DFT results

Calculations on the (111) cubic Mg2Sc6N surface in Fm-3m, No. 225 (10.4 Å thick film) with HISS yield a theoretical band gap of 0.0 eV.